DFT results

We ran HSE06+D3(BJ) on AtCl₃ [Cmc2₁] (remark: doubtful: it relaxed to a cell whose proportions differ from the given one's by over 8%) and found that its average volume per atom is 31.1 A^3/atom.
We ran r²SCAN on Hf₂TaZr₃GaBi₂ [Amm2] and found that its ρ_calc is 10.98 g/cm3, its avg. NN distance rNN is 2.824 Å, its lattice parameter a is 3.982 Å, its cell parameter along the b axis is 13.05 Å, its cell parameter along the c axis is 7.561 Å and its average bond length from Hf to its 12 closest atoms is 3.118 Å.
In the lab, Si0.5Ge0.5 (alloy, amorphous) shows an optical gap of 1.43 eV (film, hydrogenated a-Si,Ge:H, about 50 at.% Ge, magnetron sputtered, Tauc plot). When ordered Si₀.₅Ge₀.₅ [C2] is calculated with optB86b-vdW, the calculated band-gap energy is 0.46 eV.
When the (11-20) surface of Ti3AgS6 [R-3] (11.7 Å film) is calculated with PBEsol, the E_surf is 0.56 J/m2.
When Eu₄NiPtCu₂Al₈ [Cm] is calculated with PBEsol, the ρ_calc is 6.490 g/cm3, the avg. NN distance rNN is 2.596 Å, the lattice parameter a is 8.209 Å, the cell parameter along the b axis is 14.05 Å, the cell parameter along the c axis is 5.725 Å and the angle β between the conventional lattice vectors a and c is 111.0 degrees.
We ran optB86b-vdW on the (0 1 0) surface plane of MgHg₂SSe₂ [Cmc2₁] (10.9 Å thin film) and found that its ionization potential (IP) is 5.77 eV.
When PdPtGe [P3m1] is calculated with HSE06 (remark: doubtful: it includes the strain energy of another functional's geometry), the formation enthalpy is -0.57 eV/atom.
We ran LDA on La₂OSe₂ [Cmcm] and found that its calculated band-gap energy is 0.41 eV.
When NdGa₆ [P4/nbm] is calculated with HSE06, the density of states within about 0.4 eV of the Fermi energy is 0.169 states/eV per atom, the spin polarization near the Fermi level is 2.52 % and the largest local magnetic moment (spin contribution) is 3.044 Bohr magnetons.
When a neutral N vacancy (site 4 of 5) in In2Al3N5 [R3m] (40-atom cell, from the pure elements) is calculated with HSE06 (remark: doubtful: it includes the strain energy of another functional's geometry), the ΔEf is 4.32 eV.
When a neutral native potassium interstitial in KLaGeSe₄ [P2₁] (28 atoms/cell) is calculated with HSE06, the calculated largest spacing between adjacent energy levels near the Fermi level is 2.343 eV and the calculated energy gap between occupied and unoccupied states is 0.000 eV.
When the (112̄0) surface plane of Fe₅Pt [R3̄m] (5.8 Å thin film) is calculated with PBEsol+DMFT (remark: not the ground state), the largest persistent d-electron local moment in the paramagnet is 2.763 Bohr magnetons and the max. instantaneous d moment is 2.912 Bohr magnetons.
When silver gallium oxide [I4̄2d] is calculated with LDA, the density of states within about 0.4 eV of the Fermi energy is 0.397 states/eV per atom.
We ran r²SCAN on Na₂AlScTeSe₃ [C2/m] and found that its hole eff. mass (directional harmonic avg.) is 0.384 m0 and its ΔH_mix relative to Na₂AlScTe₄ (P2/m) and Na₂AlScSe₄ (P2/m) is 27.51 meV/atom.
When ordered ScTe₀.₇₅Se₀.₂₅ [Pm3̄m] is calculated with PET-OMat-S (machine-learned potential), the K0 is 64 GPa.
We ran HISS+SOC on ordered In₀.₅Ga₀.₅Se₀.₅Te₀.₅ [P6₃mc] and found that its electron band mass is 0.14 m0.